Computed values

Formula & Space group & System & Method & Remark & Result \\
\hline
4H-SiC & No. 186 & titanium on the silicon site next to a carbon interstitial (Ti$_{\mathrm{Si}}$–C$_{\mathrm{i}}$), 4H polytype, charge +2, on the Si site with 4 C at 1.88 to 1.89 Å and the C site with 4 Si at 1.89 Å, atom: Ti with 6 C at 1.98 to 2.80 Å and 3 Si at 2.62 to 2.64 Å, part of the defect & r2SCAN ΔSCF & such values missed their lab check, which had only other elements & Ti 2p core-level binding energy shift relative to substitutional Ti on the Si site in charge state 0 0.65 eV; initial-state component of the Ti 2p XPS chemical shift, referenced to titanium substituting for silicon in the 0 charge state 0.74 eV; final-state screening term in ΔE$_B$(Ti 2p) relative to Ti_Si(q = 0) -0.09 eV \\
bare Ti(0001) & - & ordered monolayer of the amine C6H7N (R-NH2 → RNH2*, R = phenyl), 3.37 molecules per nm², 1 per cell & BEEF-vdW on rev-vdW-DF2 geometries & this kind of calculation missed its lab check; r2SCAN+rVV10's magnetism here may be an artefact; such changes were mostly too negative; a ring has leant over, and binds through its carbons; without spin, though the layer may be magnetic & Φ$_{coated}$ − Φ$_{uncoated}$ -1.80 eV \\
zinc-blende GaAs & F-43m & interstitial W, charge +2, spin 1, about C3v symmetry & HSE06 & - & total arsenic spin population 0.43 electrons; total gallium spin population 0.13 electrons; total tungsten spin population 1.45 electrons \\
β-Si3N4(0001) with 6.0 NH2 and 6.0 NH per nm² & - & band of the N-H stretch of hydrogen-bonded NH2 bonded to Hf and Si (the higher in wavenumber of 2 such; one mode per cell) at the reacting site before the step N-HfCl2(NH2)* + NH3 → N-HfCl(NH2)2* + HCl (earlier: HfCl4 binds at N-H and loses Cl as HCl, then NH3 replaces the grafted group's Cl with NH2, releasing HCl), 1.5 nm² cell & PBEsol & - & average length of the stretching bonds 1.036 Å \\
alpha-AlF$_3$ (01-12), 6-fold coordinated site & - & ligand transfer F* + Sn(acac)2 → acac* + SnF(acac), which hands acac to a top Al atom (originally bonded to 6 F), simulation cell with a 1.92 nm² cross-section parallel to the surface & r2SCAN+rVV10 & this method missed its lab check on barriers; a lower path may exist; the product has a lower form; the saddle may be that of another motion & effective activation energy E$_a$,eff (largest uphill climb from any state to a later one, desorption included) 2.77 eV \\
reaction Ru(dmbd)(CO)3* + O* → Ru(CO)3* + CH3C(CH2)C(CH3)CH2O* on Ru(10-15) & - & dmbd: 2,3-dimethylbutadiene & r2SCAN+rVV10//rev-vdW-DF2 & this method puts whole depositions too far uphill & reaction energy relative to isolated adsorbed species, without coadsorbate interactions 0.42 eV \\
sapphire (Al$_2$O$_3$) & - & yttrium on the aluminum site next to hydrogen in an interstitial position (Y$_{\mathrm{Al}}$–H$_{\mathrm{i}}$), in the q = -1 charge state & r2SCAN & such values missed their lab check & initial-state O 1s core-level binding-energy shift relative to the perfect crystal, averaged over 3 atoms 2.0 Å from the defect center -0.81 eV; initial-state O 1s core-level binding-energy shift relative to the perfect crystal, averaged over 3 atoms 2.7 Å from the defect center -0.62 eV; initial-state O 1s core-level binding-energy shift relative to the perfect crystal, averaged over 3 atoms 3.0 Å from the defect center -0.63 eV \\
single Ag atom adsorbed on Cu(110) at a biaxial strain of −3% & - & - & r2SCAN+rVV10 & not checked against measurements & adatom migration barrier for hopping in the most favorable direction 0.280 eV; E$_a$ for hopping along the second-fastest diffusion direction 0.911 eV; E$_{exch}$, barrier for swapping with a top-layer atom 0.317 eV \\
gas-phase conversion of Hf(CH$_3$O)I$_3$ to Hf(CH$_3$O)$_2$I$_2$ via protonolysis by CH$_3$OH with release of HI & - & - & r2SCAN-D4//ωB97X-D3(BJ) & the same calculation in ωB97M-V missed its lab check on activation energies & enthalpic barrier at 298 K from infinitely separated reactants along the singlet reaction path -2.7 kJ/mol \\
pristine (110) facet of InAs & - & recoil ejection of In from the surface, primary knock-on atom In, 0.72 Å deeper than the outermost atom, 3 In–As bonds to the slab, directed along the normal toward vacuum, 1.57 nm² cell, 0 K & r2SCAN & not checked against measurements & ΔE for removal of neutral In to infinity (all atoms frozen) 5.50 eV \\
a-InZnO (In:Zn = 2:1) & - & In atom (bonded to 5 O; 3.72 Å from the defect) at interstitial H (charge -1; as H on metal; nearest metals In at 1.7 Å, Zn at 1.8 Å, In at 2.1 Å, In at 3.3 Å and In at 3.4 Å) & HSE06 on r2SCAN geometries & such values missed their lab check, which had only other elements; a learned potential made the glass; usually not the lowest form at this charge & QCC C_Q for In-115 -174 MHz \\
a-InGaZnO (In:Ga:Zn = 3:2:1) & - & Ga atom (bonded to 5 O; 3.83 Å from the defect) at interstitial H (charge +1; as a hydroxyl; nearest metals Ga at 2.2 Å, Ga at 2.4 Å, Zn at 2.5 Å, In at 3.0 Å and In at 3.0 Å) & HSE06 on r2SCAN geometries & such values missed their lab check; a learned potential made the glass & C_Q(⁷¹Ga) -10.9 MHz \\
Ti2N & P42/mnm & Fe on N's site & RPBE on r2SCAN geometries & not checked against measurements & heat of solution of iron (references: bulk Fe, N$_2$) 5.54 eV \\
La-doped polar orthorhombic Hf$_{0.5}$Zr$_{0.5}$O$_2$ (Pca2₁) with La on 12.5% of cation sites and charge-compensating vacancies on 3.12% of O sites & - & (001) film, equibiaxial strain 0%, one SQS realization (Hf$_{14}$Zr$_{14}$La$_4$O$_{62}$), lowest unconstrained path found for polarization switching in 32 f.u. & HSE06 on r2SCAN+rVV10 geometries & not checked against measurements; the saddle is unconfirmed & polarization reversal barrier 64.6 meV per formula unit \\
antipolar orthorhombic (Pbca) ZrO2 with Y on 12.5% of the cation sites and compensating vacancies on 3.12% of the O sites & - & clamped to the polar phase's (001) plane at +2% biaxial strain, in its own lowest orientation, one quasi-random Zr28Y4O62 cell & r2SCAN+rVV10 & - & effective coordination number of Y 6.7; average bond length of Y 2.300 Å; effective coordination number of Zr 6.5; average bond length of Zr 2.152 Å; effective coordination number of O 3.4; average bond length of O 2.163 Å \\
Nb$_2$N & No. 162 & vacancy-mediated palladium diffusion, substitutional on the Nb site, paired with V_Nb & RPBE on r2SCAN geometries & not checked against measurements; activation energies built on it missed their lab check & in-plane migration barrier, (001) plane 2.98 eV; E$_m$ (3D), upper bound 3.08 eV; E$_{saddle}$,max (solute hops) − E$_{min}$ (solute–vacancy pair) 0.87 eV \\